First-principles data

PtI2Br in No. 15 / r²SCAN / energy of mixing from PtI3 and PtBr3 in the C2/c structure: 25.54 meV/atom